First-principles data

| Compound | Case | Method | Remark | Result |
|---|---|---|---|---|
| ferroelectric o-phase (Pca21) Hf$_{0.5}$Zr$_{0.5}$O$_{2}$ (001) layer between two grounded Mo (110) contacts | thickness 10 cation planes, chemically ordered alloy, bcc-Mo strained in plane to the ferroelectric, atomically sharp interfaces, monodomain, polarization with respect to the cubic fluorite phase | r2SCAN+rVV10 | this method missed its lab check; includes any change in the interface's bonding | change in electron Schottky barrier height on polarization reversal (P away from minus toward the electrode) 0.12 eV; effective screening length of the metal–ferroelectric interface 0.010 Å |
| a shorted capacitor of wurtzite Al0.67Sc0.33N (0001) between Mo(110) electrodes | 8 cation planes thick, ordered alloy with zigzag chains of the rarer cation, bcc Mo strained to fit the film, abrupt single-domain model, with 1/3 N removed for each outermost cation at its top interface, at the bottom electrode | RPBE on r2SCAN+rVV10 geometries | the same calculation in r2SCAN+rVV10 missed its lab check; includes any change in the interface's bonding | change in electron Schottky barrier height on polarization reversal (P away from minus toward the electrode) -0.37 eV |
| short-circuited TaN(111)/Hf$_{0.5}$Zr$_{0.5}$O$_{2}$(001)/TaN(111) capacitor with a polar Pca2_1 film and Ta-terminated electrodes | 8 cation planes thick, ordered alloy, rock-salt TaN strained to fit the film, abrupt single-domain model, polarization counted from cubic fluorite, with 1 O added for each outermost cation at its top interface, at the top electrode | PBEsol with a finer k-mesh on r2SCAN+rVV10 geometries | the same calculation in r2SCAN+rVV10 missed its lab check; an electrode reconstructed; includes any change in the interface's bonding | change in electron Schottky barrier height on polarization reversal (P away from minus toward the electrode) 0.09 eV |
| ferroelectric o-phase (Pca21) HfO$_{2}$ (001) layer between two grounded Ti (0001) contacts | single-domain film of 8 cation planes, atomically sharp contacts to hcp titanium strained to match it, polarization with respect to the cubic fluorite phase | LDA on r2SCAN+rVV10 geometries | the same calculation in r2SCAN+rVV10 missed its lab check; includes any change in the interface's bonding | change in electron Schottky barrier height on polarization reversal (P away from minus toward the electrode) 0.18 eV |